Simulation summary

Formula  System  Functional  Remark  E_elec(products) − E_elec(reactants) [eV]  ΔG_rxn (200 °C, each gas at 1 bar) [eV]  ΔG_rxn (300 °C, each gas at 1 bar) [eV]  ΔG_rxn (400 °C, each gas at 1 bar) [eV]
reaction Co(Me-amd)2(g) + 2 SiH3N(CH3)2(g) → CoSi2(s) + 2 CH3CHNCH3(g) + 2 CH3NCH2(g) + 2 HCN(g) + 5 H2(g)  Me-amd: N,N'-dimethylacetamidinate  r2SCAN+rVV10//rev-vdW-DF2  this method missed its lab check, putting depositions too far uphill  4.79  -1.12  -2.15  -3.19
reaction MoF5(g) + 5/4 SiHCl3(g) + 5/4 H2(g) → Mo(s) + 5/4 SiF4(g) + 15/4 HCl(g)  -  rev-vdW-DF2  this method missed its lab check, putting depositions too far uphill  -2.79  -3.50  -3.65  -3.80
the reaction Rh(hfac)(CO)2(g) + 5/2 O2(g) → Rh(s) + 5/2 CF2O(g) + 2 CO2(g) + 5/2 CO(g) + HF(g)  hfac: hexafluoroacetylacetonate  optB88-vdW//rev-vdW-DF2  this method missed its lab check, putting depositions too far uphill  -8.48  -12.01  -12.69  -13.37
the reaction 13/5 Ti5Si3(s) + SiHCl3(g) → 11/5 Ti5Si4(s) + 3/2 TiCl2(s) + 1/2 TiH2(s)  -  optB88-vdW//rev-vdW-DF2  not checked against measurements  -3.70  -2.49  -2.25  -2.01